At the r2SCAN level, Y2N in R-3m shows a r2SCAN square-wire resistivity ρ (w = 8 nm, T = 300 K, any SOC correction included) of 47.2 μΩ-cm, a τ_Drude (300 K, r2SCAN, SOC-corrected where applicable) of 9.1 fs, an electrical resistivity due to phonon scattering at 77 K in the Ziman approximation, using r2SCAN with any correction for spin-orbit interaction of 5.23 μΩ-cm, a r2SCAN plasma energy including any spin-orbit correction of 3.43 eV, a (1/ρ)(dρ/dT) of the phonon-limited resistivity at 300 K in r2SCAN with any SOC correction of 0.393 % per K and a ρ_max/ρ_min over crystal directions of 3.51.
According to r²SCAN+rVV10, Zn3GeP2Se2 in I-42d has a bulk modulus K of 77 GPa.
According to Boltzmann equation in PET-MAD, on a structure that the potential relaxed and DFT didn't, ReNBr2 in Imm2 (temperature: 300) has a mean LTC at 300 K (phonon Boltzmann equation, machine-learned force field) of 8.44 W/mK, a lattice contribution to the thermal conductivity at 300 K, maximum over all directions (Boltzmann transport, machine-learnt potential) of 17.47 W/mK, a MLIP-BTE phonon thermal conductivity at 300 K, minimised over all directions of 0.38 W/mK, an anisotropy factor κ_lat(max)/κ_lat(min) at T = 300 K from the BTE with MLIP force constants of 46.28, an average isotopically pure lattice thermal conductivity at 300 K (BTE, machine-learning potential) of 8.51 W/mK and a mean relative phonon linewidth at 300 K (BTE, machine-learning potential) of 1.10 %.
At the r2SCAN level, siliceous ferrierite (SiO2) in Immm shows a magnetic moment per atom of 0.0 μB/atom.
At the r²SCAN+rVV10 level, MgCd3Te8 in R-3 shows a density of 6.30 g/cc, a decomposition energy (negative if stable) of 31 meV per atom and a cohesion energy of 2.54 eV atom⁻¹.
According to B3LYP, Ti3SnO8 in Pm (remark: without LO-TO splitting) has a maximum zone-center phonon frequency (no LO-TO splitting) of 829 cm^-1.
According to BSE on r²SCAN, MoNOF7 in P-1 has a N K-edge linear dichroism of 25.51 Mb and a BSE depth of the lowest-energy N K-edge XAS peak below the CBM of 8.0 eV.
At the r2SCAN level, LiHfPdIn in F-43m shows a density of 9.97 g/cc, a decomposition energy (negative if stable) of -14 meV per atom and a cohesion energy of 4.19 eV atom⁻¹.